DFT results

PBEsol gives W2Ta (Fmmm, no. 69) (remark: doubtful: it includes the strain energy of another functional's geometry) a formation enthalpy of -0.05 eV per atom.

r2SCAN gives the point defect As_C in Si7C (P-43m, no. 215) (1 out of 4) (remark: doubtful: it includes the strain energy of another functional's geometry) a ΔE_sub of -1.44 eV.

LDA gives the (0 0 1) face of AlSc2N3 (I4/mmm, no. 139) (19.5 Å thick film) (remark: doubtful: it includes the strain energy of another functional's geometry) a surface formation energy of 1.23 J/m2.

Measurements on Ni (Fm-3m) find a mean surface energy of 1.86 J/m². SevenNet-l3i5 (machine-learned potential) gives the (10-10) face of hexagonal close-packed Ni (12.9 Å thick film) a surface formation energy of 2.10 J/m2.

PBEsol predicts that tetragonal InLiO2 has a calculated smallest direct gap of 2.538 eV.

PBEsol+D3 predicts that the (11-20) surface of InGaP2 (P3m1) (8.0 Å film) (remark: doubtful: it includes the strain energy of another functional's geometry) has a surface formation energy of 0.79 J/m2.

As measured, GaSe (phase not stated) has a hole mass of 0.5 m_e (density-of-states, approximate value, p-type, Hall constant). GLLB-SC gives 3R-GaSe a hole effective mass (harmonic mean over directions) of 0.329 m_0.

r2SCAN gives Ba2Ti2S5O (I4/mmm) (remark: doubtful: the cell and its end members may not have kept one structure) a ΔE_mix vs. Pm-3m BaTiO3 and Pm-3m BaTiS3 of 41.65 meV atom⁻¹.